{"formula": "ScMgCd2", "sg": "Fm-3m", "xc": "r²SCAN", "resistivity at 300 K of a square wire 8 nm wide in r2SCAN [μΩ cm]": 20.1}
{"formula": "LuOAt", "sg": "C2/m", "xc": "r2SCAN+D4", "net moment [μB/atom]": 0.00}